Computed values

[r2SCAN+D3(BJ)] gamma-InSe [R3m], sheet, 2 layers: average distance from each atom to its closest neighbor = 2.645 angstrom, distance between the outermost atomic planes = 13.79 angstrom, average layer-to-layer distance = 8.465 angstrom
[HSE06+D3] Bi3Sb3S2Te7 [P1]: mean atomic volume = 32.4 Å3/atom
[GGA-PBEsol] Hf2TaMoSi2 [Pmn21]: lowest Γ-point phonon frequency excluding acoustic modes (imaginary reported as negative) = 95.70 1/cm
[DFT-LDA] Rb2PdO2 [Immm], (010) surface, 6.1 Å film: calculated band gap = 0.15 eV
[AK13] Na2AcYSe4 [P2/m], neutral Se vacancy (next to 2 Ac, 3 Na and 1 Y), 32-atom cell (remark: doubtful: the run may have ended in a false, metastable or unconverged electronic or spin state): maximum site-projected spin moment = 0.004 μ_B
[B3LYP] Cu₄In₄S₇Se [Imm2]: lowest photon energy hν with α ≥ 10 μm⁻¹ = 2.668 eV, power reflection coefficient at 589 nm = 21.86 %, n at 589 nm = 2.714, imaginary part of the refractive index at 589 nm = 0.314, n at 193 nm = 2.510, imaginary part of the refractive index at 193 nm = 1.528
[r2SCAN meta-GGA] As₅Ga₃In₄P₂ [R3m], As(P)⁰ center (site 1 of 2), 42-atom supercell: calculated highest occupied to lowest unoccupied eigenvalue gap = 0.154 eV
[SG4] AlAsN₂Ti₄ [P6̄m2], Alᵢ⁰ center, 32-atom supercell: DOS near EF (about ±0.4 eV) = 0.488 states/eV per atom
[HLE17] Hf₂Se₈SnZr [P2/m], V(Se)⁰ center (site 4 of 4), 24-atom supercell: DOS near EF (about ±0.4 eV) = 0.451 states/eV per atom
[PET-MAD-S 1.6 (machine-learned potential)] Au₂In₆Pd [Immm]: Hill shear modulus = 16.56 GPa, VRH Young's modulus = 45.95 GPa, polycrystalline Poisson's ratio ν (Hill average) = 0.388, vL (polycrystal) = 3.083 km s⁻¹, aggregate shear-wave velocity VS = 1.321 km s⁻¹, ΘD (elastic) = 156.0 K
[GGA-PBEsol] FeGeNi₆ [P4/mmm], V(Ni)⁰ center (next to 2 Fe, 2 Ge and 8 Ni), 32-site supercell, all Δμ = 0 relative to the elemental phases: ΔEf = 1.56 eV
[r2SCAN meta-GGA] Cl₆GaIn, two-dimensional structure: conduction band minimum below the vacuum level = 3.75 eV